First-principles data

1. wurtzite gallium(III) nitride, N vacancy adjacent to P replacing N (VN–PN), charge 0, spin 1/2, about Cs symmetry, nucleus: Ga with 4 N at 1.94 to 1.95 Å, 3.2 Å from the atom with the most spin, mean of 2 alike: r2SCAN on HSE06 geometries nuclear quadrupole coupling constant (NQCC) of gallium-69 -2.58 MHz, Voronoi atomic spin population ρ 0.006 electrons
2. β-Ga2O3 [C2/m], As on O's site, charge 0, spin 1/2, on the O site with 3 Ga at a mean 1.91 Å, about Cs symmetry, nucleus: Ga with 4 O at 1.84 to 1.87 Å, 3.02 Å from the atom with the most spin, mean of 2 alike: DD-PBE0 on HSE06 geometries (remark: this charge is never the stable one) nuclear quadrupole coupling constant (NQCC) of gallium-69 18.9 MHz, Voronoi atomic spin population ρ 0.014 electrons